Compound & Case & Functional & Remark & Harmonic frequency ω [cm^-1] & Harmonic frequency of the deuterated isotopologue (D replacing H) [cm^-1] \\
\hline
SiO$_{2}$(101) (α-cristobalite, 4.9 single silanols/nm²) & band of the Si-O stretch of OH bonded to Hf and Si (mixed with the motion of the slab's own bonds; one mode per cell) at the reacting site before the step O-HfCl3* + NH3 → O-HfCl2(NH2)* + HCl (earlier: HfCl4 binds at O-H and loses Cl as HCl), computational cell 1.6 nm² in area & r2SCAN+rVV10 & such values missed their lab check in r2SCAN+rVV10; less sure, as it couples to atoms that were held & 830 & 808 \\